Compound	Symmetry	System	Functional	Remark	Surface energy [J/m²]
Cs4RhO4	I4/m	(100) surface, 8.6 Å film	r2SCAN+D3(BJ)	not the ground state	0.5
BaTeI(010)	No. 71	13.0 Å film	PBEsol	-	0.1
BaPdP(100)	No. 109	4.4 Å film	HSE06	doubtful: it includes the strain energy of another functional's geometry	0.7
Ca2Nb2O7	C2/m	(110) surface, 5.5 Å film	HSE06	-	0.7
RhNi₄Cu₄(001)	No. 139	3.5 Å film	PET-OMat-S (machine-learned potential)	-	2.0
ScAg₈(110)	No. 139	18.3 Å film	r2SCAN	-	0.9
Hf₂Zr₂NbN₅(110)	No. 107	4.5 Å film	r2SCAN	-	1.6
La₄Cu₂O(100)	No. 139	12.3 Å film	HSE06	doubtful: it includes the strain energy of another functional's geometry	0.9
FeIrGa(101̄0)	No. 189	16.4 Å film	r2SCAN	-	2.0
ordered In₀.₅Al₀.₅Se(100)	No. 2	14.8 Å film	PBEsol	-	0.5
NbMo₂Pt(110)	No. 40	8.2 Å film	PBEsol	-	2.8
HfTaSi(100)	No. 129	7.6 Å film	SCAN+rVV10	-	2.8